Calculated properties

ruthenium metal (Ru) (Fm$\bar{3}$m, cubic), uniaxial tension along [100] superimposed on a constant hydrostatic pressure of 4 GPa, other stress components relaxed, stress and strain relative to the hydrostatic state / r2SCAN (remark: past the first instability in r2SCAN) / minimum eigenvalue of the acoustic tensor at 7.5% tensile strain: 126.7 GPa / minimum eigenvalue of the acoustic tensor at 12.5% tensile strain: 117.1 GPa / minimum eigenvalue of the acoustic tensor at 20% tensile strain: 45.3 GPa
CH$_3$I adsorbate on NiAl(100), Al-terminated / rev-vdW-DF2 / ΔE$_{ZPE}$ upon adsorption: 0 eV / Bader charge on the adsorbate (net): -0.26 e / work-function difference between the surface with and without the adsorbate, one adsorbate per 1.0 nm²: -0.49 eV / highest harmonic vibrational frequency of the adsorbate: 3103 cm-1
indium gallium zinc oxide (ZnInGaO$_4$) (R3m, rhombohedral), platinum incorporated on the gallium sublattice, ordered supercell, defect charge -1, Pt displaced from the lattice site after relaxation, defect density 1e20 cm^-3, excluding scattering by free carriers / PBEsol (partly with r2SCAN force constants) + T-matrix and Boltzmann transport (remark: the same calculation in r2SCAN missed its lab check on dopants that give free carriers; the defect's scattering is probably a little low; the real, disordered material conducts heat much less well) / defect contribution to the mean phonon scattering rate at 0.5 THz: 0.066 ns⁻¹ / defect contribution to the mean phonon scattering rate at 1 THz: 1.3 ns⁻¹ / defect contribution to the mean phonon scattering rate at 1.5 THz: 11 ns⁻¹ / defect contribution to the mean phonon scattering rate at 2 THz: 77 ns⁻¹ / defect contribution to the mean phonon scattering rate at 3 THz: 89 ns⁻¹ / defect contribution to the mean phonon scattering rate at 4 THz: 83 ns⁻¹
gaseous ZrCl(NMe2)2, name: chlorobis(dimethylamido)zirconium / binary-encounter-Bethe (BEB) theory on G0W0 levels//ωB97X-D3(BJ) (remark: not checked against measurements) / peak value of the total electron ionisation cross-section Q$_{ion}$: 26.4 Å² / incident electron energy at maximum ionization cross section: 70 eV